Calculated properties

At the r2SCAN+rVV10 level, CaAgBi (Pnma, No. 62) shows a volume per atom of 26 Å³/atom.

According to r2SCAN+U, BaCoInO4 (Pna21) has a volume per atom of 17 Å³/atom.

According to r2SCANh, BaIn2Te4 (Cccm, No. 66) has a volume per atom of 39 Å³/atom.

According to r²SCAN, Ti2Nb7S14 (Cmcm, No. 63) has a volume per atom of 18 Å³/atom.